First-principles data

a-InGaZnO4 (cooling rate 3 K/ps), In atom (bonded to 5 O; 2.78 Å from the defect) at an O vacancy (charge +2; the missing O was bonded to 2 In, 1 Ga and 1 Zn; nearest metals Zn at 2.0 Å, In at 2.4 Å, Ga at 2.6 Å, In at 2.8 Å and Zn at 3.2 Å) by r²SCAN (remark: such values missed their lab check, which had only other elements; a learned potential made the glass; the sign means little, as η is near 1) → quadrupole coupling constant C_Q of ¹¹⁵In -253 MHz, quadrupole asymmetry parameter η 0.96
amorphous In-Ga-Zn oxide (In:Ga:Zn = 4:1:1), In atom (bonded to 5 O at 2.09 to 2.21 Å), defect-free, quenched sample 1 by LAK on r²SCAN geometries (remark: such values missed their lab check, which had only other elements; a learned potential made the glass) → quadrupole coupling constant C_Q of ¹¹⁵In 123 MHz
amorphous mixed oxide of indium, gallium and zinc in the atomic proportions 3:1:2, In atom (bonded to 6 O at 2.10 to 2.30 Å), defect-free, quenched sample 7 by HSE06 on r²SCAN geometries (remark: such values missed their lab check, which had only other elements; a learned potential made the glass) → quadrupole coupling constant C_Q of ¹¹⁵In 165 MHz